With RPBE//rev-vdW-DF2, we obtain for the reaction N2O* → NO* + N* on Mo(110) precovered with 2.3 (Cp) per nm² (1.75 nm² cell) (remark: not checked against measurements; an adsorbed state may be short-lived; it may split as it lands) a reaction energy (each species adsorbed separately) of -1.75 eV.
With HSE, we obtain for vanadium at the La position in hexagonal lanthanum oxide (No. 164) (charge +1, spin 1/2, about Cs symmetry, nucleus: La with 7 O at 2.33 to 2.72 Å, 3.4 Å from the atom with the most spin, mean of 2 alike) (remark: hardly checked against measurements for such a metal; the isotropic part lacks core polarization) an isotropic ¹³⁹La hyperfine coupling a of 4.68 MHz and an axial ¹³⁹La hyperfine coupling b (A∥ = a + 2b) of 0.29 MHz.